According to a learned potential, at 300 K with vibrations, on a structure that the potential relaxed and DFT didn't, Ga₂O₃ in C2/m has a MLIP atomic volume at 300 K with phonon contributions of 10.48 A^3/atom. At the anisotropic Eliashberg theory in r2SCAN level, ordered ScSe₀.₈S₀.₂ in R-3m (spin-orbit: if heavy) shows an anisotropic Migdal–Eliashberg critical temperature Tc (r²SCAN, SOC-corrected where applicable) of 1.5 K. According to hybrid DFT (HSE06), Cs₂ZnSnTe₄ in I-42m has a ΔEf of -0.77 eV atom⁻¹. According to DFT (r2SCAN), WMo₂ in Fmmm has a shear elastic modulus of 139 GPa and an elastic modulus of 359 GPa. According to DFT (r2SCAN), the (10-2) surface of monoclinic Gd₂SiO₅ has a surface formation energy of 0.94 J/m². At the r2SCANh level, Zn2SeS in P-4m2 (remark: without LO-TO splitting) shows an ω_max(Γ) of 288 cm^-1. According to DFT (r2SCAN), Y2O2(O2) in C2/m has an electronic contribution to the dielectric constant from r2SCAN of 3.88. According to DFT (r2SCAN), the (101) surface of Nb₈Os in I4/mmm has a surface formation energy of 2.65 J/m².